HSE06-D3(BJ)//r2SCAN+rVV10 gives the etch step *Ga + *OH + HF(g) + H2O(g) → *Ga-F + H2O(g) + H2O(g) (HF turning OH into H2O, with H2O as the proton's relay, with its F going to Ga) on amorphous InGaZnO4 surface bearing 6.9 OH per square nanometre (surface area of 1.16 nm² per cell) (remark: not checked against measurements; no saddle was found; one patch of a glass that a learned potential made; the barrier from the intact adsorbed state is unknown; the surface is metastable, as it has a lower form) an overall barrier (largest rise from any state to a later one, desorption included) of 1.21 eV.
r2SCAN ΔSCF on r2SCAN+rVV10 geometries predicts that a surface Si atom (bonded to 4 O, and to N of the adsorbate; 1.5 Å below the adsorbate-free surface's top heavy atom) beside intact adsorbed NH3 on dehydrated a-SiO2 surface carrying free OH groups (1.4 per nm²) alongside strained, exposed Si atoms (surface coverage 0.69 nm⁻²) (remark: its lab check passed, but had no case like this; one small patch, and a learned potential made the glass; the surface is metastable, as it has a lower form) has a core-level Si 2p3/2 binding energy (from the vacuum level of the adsorbate-free surface, calibrated to one measured line) of 109.43 eV, a core-level Si 2p3/2 binding-energy shift (relative to the substrate's own line) of 0.62 eV, an initial-state part of the Si 2p3/2 shift (relative to the substrate's own line) of 0.78 eV and a final-state (screening) part of the Si 2p3/2 shift (relative to the substrate's own line) of -0.16 eV.